Simulation summary

formula	symmetry	system	theory	remark	result
gaseous SbCl(OSiMe3)	-	name: chloro(trimethylsiloxo)antimony	ωB97M-V//ωB97X-D3(BJ)	not checked against measurements	adiabatic IE 7.45 eV
CuCl(110)	-	reaction Cu* + Cl* + 2 PMe3(g) → Cu vacancy + CuCl(PMe3)2(g) at a top Cu atom (originally bonded to 3 Cl), 1.60 nm² cell	ωB97M-V//r2SCAN+rVV10	not checked against measurements; the whole slab distorted, so it may not be the real surface	energy of the overall reaction per atom removed -0.24 eV
gaseous MoCl5(OSiMe3)	-	name: pentachloro(trimethylsiloxo)molybdenum	ωB97X-D3(BJ)	-	min. Mo-Cl distance (centre to ligand) 2.269 angstrom; longest Mo(center)–Cl(ligand) distance 2.327 angstrom; d(Mo–O) 1.767 angstrom; Cl-Mo-Cl bond angle (min.) 85 °; maximum Cl-Mo-Cl angle 177 °; minimum Cl-Mo-O angle 86 °
CCHCHCHCC adsorbed on Al/Ru-terminated RuAl(110)	-	-	optB88-vdW//rev-vdW-DF2	the same calculation in rev-vdW-DF2 missed its lab check	E_f (vs. CH4(g), H2(g)) 6.50 eV
amorphous In-Ga-Zn oxide (In:Ga:Zn = 10:1:1)	-	O atom (bonded to 2 In and 1 Zn; 2.89 Å from the defect) at an O vacancy with one H 2.6 Å away (charge -1; as H on metal; the missing O was bonded to 3 In; the metals nearest to the vacant site are In at 1.9 Å, In at 2.2 Å, In at 2.3 Å, In at 2.9 Å and Zn at 3.2 Å)	r²SCAN	such values missed their lab check; a learned potential made the glass; it may ionize in a larger cell; metals trap two of the electrons, and in HSE06 such forms are almost never as stable as charge +1	nuclear quadrupole coupling constant C_Q of ¹⁷O 4.85 MHz; electric-field-gradient (EFG) asymmetry η 0.45
amorphous In-Ga-Zn oxide (In:Ga:Zn = 2:1:2)	-	In atom (bonded to 5 O; 2.72 Å from the defect) at interstitial H (charge -1; as a hydroxyl; nearest metals In at 2.6 Å, In at 2.7 Å, Ga at 2.7 Å, In at 2.8 Å and In at 3.0 Å)	r²SCAN	such values missed their lab check, which had only other elements; a learned potential made the glass; it may ionize in a larger cell; metals trap two of the electrons, and in HSE06 such forms are almost never as stable as charge +1; includes a lasting rearrangement of the glass	quadrupole coupling constant C_Q of ¹¹⁵In 270 MHz; electric-field-gradient (EFG) asymmetry η 0.68
bare Al(111)	-	surface Al atom (bonded to 6 Al, and to Cl of the adsorbate; 0.3 Å above the adsorbate-free surface's top heavy atom) beside the adsorbed product of the step TaCl5 → TaCl4* + Cl*, coverage 0.91 per nm²	r2SCAN on r2SCAN+rVV10 geometries	the product may have lower forms	net Bader charge of the aluminum atom in the ground state 0.84 e; Bader charge of Al with the core hole (hole charge included) -0.40 e
aluminum nitride	-	Ni(Al) defect, defect charge -2, spin magnetic moment 1 μB	PBEsol	sensitive to a small gap between the defect's levels	force constant k of the Ni–N stretch (2 nearest N atoms) 5.4 eV/Å²; Ni–N bond-stretching force constant k (3rd closest N atom) 5.6 eV/Å²; Ni–N stretching force constant for the 4th nearest N atom 0.6 eV/Å²
α-cristobalite SiO2(101) surface with 4.9 single silanol groups per nm²	-	band of the C-C stretch of CH3 bonded to C (mixed with the rock of CH3 bonded to C; the higher in wavenumber of 2 such; 2 modes per cell) at the reacting site after the step O-H* + Hf(OEt)4 → O-Hf(OEt)3* + EtOH, 1.6 nm² per periodic cell	r2SCAN+rVV10	the product may have lower forms	avg. bond length (stretching bonds) 1.516 angstrom; k∥ (Cartesian, interatomic, along the bond) 19.0 eV/Å²; relative weight of the specified vibration in the band 38 %
HfO2 on In2O3 (both amorphous)	-	O atom (bonded to 1 H at 0.97 Å and 2 In at 2.11 to 2.20 Å; bonded to the added H; 3.0 Å into the amorphous In2O3 from the interface) at an In vacancy with added 3 H (charge 0; 3.4 Å into the amorphous In2O3 from the interface) in a stack	HSE06 ΔSCF	atoms' shifts narrowly missed their lab check; one small model of the interface; includes a wider rearrangement of the stack	EB(O 1s, with defect) − EB(O 1s, same atom without defect) 1.98 eV
amorphous In-Ga oxide (In:Ga = 3:1)	-	O atom (bonded to 2 In and 1 Ga at 1.90 to 2.29 Å), defect-free, quenched sample 6	HSE06 on r2SCAN geometries	such values missed their lab check; a learned potential made the glass	nuclear quadrupole coupling constant C_Q of ¹⁷O 5.05 MHz
amorphous oxide of In and Zn in the atomic ratio 5:1	-	In atom (bonded to 5 O at 2.11 to 2.28 Å), no defects, quench #4	HSE06 on r2SCAN geometries	such values missed their lab check, which had only other elements; a learned potential made the glass	quadrupole coupling constant C_Q of ¹¹⁵In 321 MHz
amorphous oxide of In and Ga in the atomic ratio 1:5	-	O atom (bonded to 1 In and 3 Ga; to 1 In and 2 Ga without the defect; 3.21 Å from the defect) at an O vacancy (charge +2; the missing O was bonded to 3 Ga; nearest metals Ga at 1.6 Å, Ga at 2.4 Å, Ga at 3.1 Å, In at 3.3 Å and Ga at 3.6 Å)	r²SCAN	such values missed their lab check; a learned potential made the glass; includes a lasting rearrangement of the glass	nuclear quadrupole coupling constant C_Q of ¹⁷O 2.61 MHz; electric-field-gradient (EFG) asymmetry η 0.68
breakup of surface-bound Ru(CO)5 into adsorbed Ru(CO)4 and CO fragments on the (0001) face of ruthenium already carrying 7.5 NH per square nanometer	-	slab cell with a surface area of 1.59 nm²	optB88-vdW//rev-vdW-DF2	the same calculation in rev-vdW-DF2 missed its lab check on clean surfaces' barriers; a ligand is bound by another atom than usual; an adsorbed state may be short-lived; it may split as it lands; the layer has a lower arrangement that the search missed	intrinsic activation energy of the surface step, from the adsorbed reactant 0.04 eV
bare monoclinic HfO2(-111)	-	surface Hf atom (bonded to 6 O, and to S of the adsorbate; 1.1 Å below the adsorbate-free surface's top heavy atom) beside intact adsorbed MeSH, coverage 0.76 per nm²	r2SCAN ΔSCF on r2SCAN+rVV10 geometries	its lab check passed, but had no case like this; its calibration, in a metal, may not carry over; at best metastable, as a reacted form is lower; less sure for a transition metal in a compound	BE(Hf 4f7/2) relative to E_vac of the surface prior to adsorption (single-line experimental calibration) 21.72 eV
rutile TiO2	P42/mnm	Ga on Ti's site next to Ga on Ti's site, charge -1, spin 1/2, about C2 symmetry	DD-PBE0 on HSE06 geometries	this charge is never the stable one	N↑ − N↓ summed over all Ga atoms -0.01 electrons; N↑ − N↓ summed over all O atoms 1.06 electrons; N↑ − N↓ summed over all Ti atoms -0.04 electrons